DFT results

Q: What does DFT (r2SCAN) give for a substitutional Ir impurity at the Ga site in 3C-gallium phosphide (overall spin moment 0 μB when the defect charge is 0, 1 μB when it is -1, metastable arrangement when it is -1) (remark: the spin is unsure; such energies were too low in their lab check)?
A: The vertical luminescence energy for conduction-band electron capture, initial defect charge 0 is 0.68 eV, the vertical absorption energy for exciting an electron from the defect at charge -1 to the conduction band is 0.99 eV, the vertical emission energy for radiative capture of a hole by the defect in charge state -1 is 0.86 eV and the vertical valence-band-to-defect transition energy, initial charge 0 is 1.17 eV.

Q: What does DD-r²SCAN give for a substitutional Zr impurity at the Y site in cubic yttria (Ia-3, cubic) (Y sublattice position coordinated by 6 O atoms, mean separation 2.28 Å, total spin magnetization 1 μB (charge state 0), 0 μB (charge state -1), metastable state of the 0 defect) (remark: the host also self-traps holes; such values missed their lab check)?
A: The vertical emission energy for radiative capture of a hole by the defect in charge state -1 is 4.88 eV.

Q: What does DD-r²SCAN give for Ni at an interstitial site in baddeleyite-type hafnia (spin-polarized, total moment 1 μB at charge state +3 and 0 μB at charge state +2) (remark: such values missed their lab check)?
A: The vertical luminescence energy for conduction-band electron capture, initial defect charge +3 is 4.56 eV and the vertical absorption energy for exciting an electron from the defect at charge +2 to the conduction band is 6.36 eV.

Q: What does DD-r²SCAN give for a substitutional Ru impurity at the Ti site in tetragonal STO (I4/mcm, tetragonal) (spin-polarized, total moment 3 μB at charge state +1 and 2 μB at charge state 0) (remark: depends on the cell's size; may include a distortion of the host itself; such values missed their lab check)?
A: The vertical luminescence energy for conduction-band electron capture, initial defect charge +1 is 0.70 eV, the vertical absorption energy for exciting an electron from the defect at charge 0 to the conduction band is 2.48 eV, the vertical emission energy for radiative capture of a hole by the defect in charge state 0 is 1.27 eV and the vertical valence-band-to-defect transition energy, initial charge +1 is 3.05 eV.